1. elementary step CoH(PF3)4* → Co(PF3)4* + H* at the Co/Si-terminated (110) surface of CoSi2: optB88-vdW//rev-vdW-DF2 (remark: this method puts whole depositions too far uphill) reaction energy E_rxn, non-interacting separate adsorbates 0.31 eV
2. S-substituted N dangling bond with two Si back-bonds near the Si3N4/polar GaN interfaces, 5.4 Å from the Ga-face GaN (0001) interface (interface 1) into the amorphous Si3N4: HSE (remark: one site in one model; shallow levels aren't counted) stable charge state at the VBM of GaN 1 e, stable charge state for the Fermi level at the GaN conduction band minimum 0.00 e
3. antiferrodistortive STO, Na substituting for Sr neighboring Na substituting for Sr, -1 charge state, S = 1/2, symmetry close to C1: HSE (remark: this charge is never the stable one; some of the distortion may be the host's own) spin population summed over all Na atoms 0.00 electrons, spin population summed over all O atoms 1.08 electrons, spin population summed over all Sr atoms -0.01 electrons, spin population summed over all Ti atoms -0.07 electrons
4. gallium arsenide, Pt substituting for Ga, charge 0, spin 3/2, about Td symmetry, nucleus: Pt with 4 As at 2.44 Å, part of the defect and with the most spin: HSE (remark: the ground state is unsure) ∫(ρ↑ − ρ↓) dV over the atom's Voronoi cell 0.985 electrons, s-projected spin magnetization within the atom's PAW sphere -0.002 electrons, integrated p spin density inside the atomic PAW sphere 0.048 electrons, d contribution to the site's PAW-sphere spin magnetisation 0.653 electrons
5. amorphous oxide with a metal composition of In:Ga:Zn = 1:1:2, Ga atom (bonded to 4 O; 3.61 Å from the defect) at an O vacancy (charge +2; the missing O was bonded to 1 In, 1 Ga and 1 Zn; nearest metals In at 2.2 Å, Ga at 2.3 Å, Zn at 2.4 Å, Zn at 3.2 Å and Zn at 3.3 Å): r²SCAN (remark: such values missed their lab check; a learned potential made the glass) C_Q (e²qQ/h) of ⁷¹Ga -21.9 MHz, asymmetry ηQ of the quadrupole coupling tensor 0.41
6. a bilayer of WSSe (Se-W-S from the bottom) on WSSe (S-W-Se from the bottom) sliding from AbA BcB to AbA CaC stacking, under a vertical pressure of 4 GPa, sites lettered from the bottom, anions in capitals: LDA (remark: the same calculation in r2SCAN+rVV10 missed its lab check) shear domain-wall width w from the Frenkel-Kontorova (FK) model 2.54 nm
7. Mo3Si (Pm-3n), free-standing 0.74 nm thick (111) film, 11 atomic layers, both faces Si-terminated: RPBE on rescaled r²SCAN geometries (remark: not checked against measurements) energy per atom relative to the bulk crystal at 0 K (excess atoms referenced to diamond-structure Si) 0.583 eV per atom, excess energy normalized by nominal surface area (T = 0 K, extra atoms referred to diamond-phase Si) 2.33 J/m²
8. α-quartz silica (P3_221), C substituting for O neighboring K in an interstitial position, lowest formation energy configuration for each q: DD-r²SCAN (remark: the supercell may bias an open shell's anisotropy; depends on the cell's size; not checked against measurements) lowest principal elastic dipole moment at charge +1 and EF = Ev (positive sign: defect expands the lattice) 4.6 eV, intermediate principal value of the force dipole tensor (elastic dipole, positive for dilation of the crystal) in the +1 charge state, EF at the valence band top 8.7 eV, largest eigenvalue of the defect force-dipole tensor at charge +1, with the Fermi level at the valence band edge (positive when the defect expands the lattice) 14.7 eV
9. nickel monoaluminide (Pm-3m), I in an interstitial position, metastable kick-out configuration, I on an Al site, neighbours 8 Ni and 7 Al, displaced Al forms an Al-on-Ni antisite, Ni relaxed off-lattice, 0.19 Å from nearest ideal Al site: r²SCAN+rVV10 on rescaled r²SCAN geometries (remark: not checked against measurements; the lowest interstitial has a host atom off its site, which may take a high barrier to reach; the small cell strains the interstitial, raising its energy) relative energy above the r2SCAN lowest-energy site, where I has 9 Ni and 6 Al nearest neighbors, one Al_Ni antisite and host Ni off its lattice sites, no ZPE 0.17 eV
10. gaseous SiCpH, name: (cyclopentadienyl)hydridosilicon: binary-encounter-Bethe (BEB) theory on Hartree-Fock orbitals with an ωB97M-V threshold (remark: this method missed its lab check) peak electron-impact total ionization cross section (TICS) 15.0 Å²
11. Al7BN8 (Cm), Fe in an interstitial position, ordered alloy: DD-RSH-CAM (remark: a lower state may be missing; less sure for a partly filled d or f shell; the carriers may be the host's own; a charge may not be stable; this method missed its lab check) (2-/3-) triple acceptor level above the valence band 5.34 eV, (2-/3-) triple acceptor level below the conduction band 0.55 eV
12. diffusion of oxygen along the Σ3 (112)[1-10] symmetrical tilt grain boundary in body-centered cubic tantalum: r²SCAN (remark: this method missed its lab check) E_seg relative to the most stable bulk Ta site (negative = bound) -0.32 eV
13. HfZrO4 (Pc), Ga on Hf's site next to Sc on Hf's site, polar orthorhombic phase, Hf and Zr in alternate (001) planes, charge -1, spin 1/2, about C1 symmetry, nucleus: Zr with 7 O at 2.02 to 2.34 Å, 2.34 Å from the atom with the most spin: PBEsol on HSE06 geometries (remark: this charge is never the stable one; the isotropic part lacks core polarization) anisotropic component (A∥ − A_iso)/2 of the ⁹¹Zr hyperfine tensor -0.55 MHz
14. a regular Hf-O bond near the interface of orthorhombic HfO2(100) on amorphous SiO2, 0.6 Å into the orthorhombic HfO2 from interface 1, total charge 0, reaction: Hf-O + HF → Hf-F + H-O: r²SCAN + transition-state theory with a kT/h prefactor (remark: one path at one site in one model; not checked against measurements) log10 of the ZPE-corrected forward rate constant in s⁻¹ at 125 °C 7.6, log10 of the ZPE-corrected forward rate constant in s⁻¹ at 400 °C 10.0, decadic logarithm of the ZPVE-corrected rate constant of the reverse reaction in s⁻¹ at 125 °C 6.6, decadic logarithm of the ZPVE-corrected rate constant of the reverse reaction in s⁻¹ at 400 °C 9.4
15. C on O's site with added H near the interface of amorphous HfO2 on amorphous InGaZnO4, 1.0 Å into the amorphous InGaZnO4 from interface 2: HSE (remark: one site in one model; this method missed its lab check) C-13 isotropic hyperfine constant (A_iso) on the maximum-spin atom, charge state 0 73.1 MHz
16. polar orthorhombic hafnia (Pca2_1), In substituting for Hf, total spin moment of 2 μB in the +1 charge state and 1 μB in the 0 charge state: HISS + one-dimensional multiphonon theory with HSE06 coupling (remark: the same atoms are lower as another defect; near or past the s-wave limit, so it only shows fast capture; such values missed their lab check badly, and real capture can be far faster) σp (direct multiphonon, 300 K, q = 0) 1.6e-14 cm²
17. amorphous In-Ga-Zn oxide (In:Ga:Zn = 10:1:1), O atom (bonded to 3 In; 3.55 Å from the defect) at interstitial H (charge +1; as a hydroxyl; nearest metals Zn at 2.5 Å, In at 2.8 Å, In at 2.9 Å, In at 3.0 Å and In at 3.0 Å): r²SCAN (remark: not checked against measurements; a learned potential made the glass; the structure isn't a minimum in HSE06; includes a lasting rearrangement of the glass; without the cell's charged background, about 0.2 eV higher per unit of positive charge; with the core hole its sign may differ) O 1s BE shift (initial state only) vs. mean O BE of the defect-free film -0.18 eV, initial-state chemical shift of the O 1s XPS binding energy from the same atom's defect-free value 0.05 eV
18. amorphous oxide with a metal composition of In:Ga:Zn = 2:1:1, O atom (bonded to 1 In, 1 Ga and 1 Zn; 2.51 Å from the defect) at an O vacancy holding one H (charge +1; as H on metal; the missing O was bonded to 1 In and 2 Ga; nearest metals Ga at 1.7 Å, Ga at 2.2 Å, In at 2.3 Å, In at 3.0 Å and Zn at 3.4 Å): HSE06 on r²SCAN geometries (remark: such values missed their lab check; a learned potential made the glass) ¹⁷O QCC (C_Q) -3.16 MHz
19. vanadium disilicide (P6_222), diffusion of interstitial Br, Br sitting on an Si site, Si displaced, lowest-diffusivity direction, parallel to [001]: PBEsol + harmonic transition-state theory on rescaled r²SCAN geometries and vibrations (remark: not checked against measurements; the lowest interstitial has a host atom off its site, which may take a high barrier to reach; in the undisturbed crystal it would dissolve less, bind to vacancies much more strongly and perhaps move faster; the small cell strains the saddle, raising its energy; most of the impurity would be trapped at vacancies, so a measured diffusivity would be lower) log₁₀ D (D in m²/s) at 100 °C -29.2, log₁₀ D (D in m²/s) at 400 °C -19.5, log₁₀ D (D in m²/s) at 800 °C -15.0, apparent activation energy of the diffusion coefficient at 400 °C 1.60 eV, common logarithm of the diffusion frequency factor D₀ in m²/s at 400 °C -7.5
20. (CH3)2NNH2* → CH3N(CH2)NH2* + H* on Ru(0001) with 1.9 chd per nm², 1.59 nm² cell, chd: 1,3-cyclohexadiene: harmonic transition-state theory on r²SCAN+rVV10//rev-vdW-DF2 (remark: the same calculation in rev-vdW-DF2 missed its lab check on clean surfaces' barriers; may be too fast, as any rise to the separated fragments isn't counted) log10 of the rate constant of the forward reaction in s⁻¹ at 200 °C 7.8, log10 of the rate constant of the forward reaction in s⁻¹ at 300 °C 8.7, log10 of the rate constant of the forward reaction in s⁻¹ at 400 °C 9.2
21. As on the Ga site near the interface of Al2O3 on As-terminated In0.5Ga0.5As(001), 5.4 Å from interface 2 on the In0.5Ga0.5As side, lower As-terminated In0.5Ga0.5As (001) abutting Al2O3, 4×As coordination: TASK (remark: one site in one model; a metastable level in HSE06; not converged with the cell's size; the same calculation in HSE06 missed its lab check) energy of the -1/-2 transition level relative to the valence-band edge of In0.5Ga0.5As 0.74 eV
22. diamond (carbon), As on a lattice site neighboring N on a lattice site, charge +1, Cs symmetry, atom: the defect's N, with 2 C and 1 As as neighbours: r²SCAN on-site force constant along the stiffest axis (all other atoms fixed) 58.5 eV/Å², on-site IFC (intermediate axis, other atoms fixed) 46.9 eV/Å², lowest eigenvalue of the single-atom Hessian (all other atoms frozen) 24.1 eV/Å²
23. molybdenum disilicide (I4/mmm), (001) cleavage through a layer of substitutional Ti on Mo sites, C11b-type structure, Ti coverage 2.44 nm⁻² (1 per 4 in-plane primitive cells), neutral supercell, cut across a 1.33 Å interplanar gap, both faces Si-terminated, Ti on the post-cleavage relaxed surface: r²SCAN QTAIM atomic charge q(Ti) 1.25 e, shortest titanium-silicon distance 2.547 Å, z(Ti) − z(topmost host atom) -0.93 Å
24. cubic boron arsenide, Cu substituting for B, total spin moment of 1 μB in the -1 charge state and 0 μB in the -2 charge state: HISS (remark: this method missed its lab check) (-/2-) double acceptor level above the valence band 1.12 eV, (-/2-) double acceptor level below the conduction band 1.03 eV